With r²SCAN, we obtain for a Zn atom (bonded to 4 O; 3.82 Å from the defect) at an O vacancy (charge 0; the missing O was bonded to 1 In and 2 Zn; nearest metals Zn at 1.9 Å, In at 1.9 Å, Zn at 2.3 Å, Ga at 2.8 Å and Ga at 3.0 Å) in a-InGaZnO4 (remark: such values missed their lab check; a learned potential made the glass) a nuclear quadrupole coupling constant C_Q of ⁶⁷Zn of 21.6 MHz and an asymmetry η_Q of the quadrupole coupling tensor of 0.83.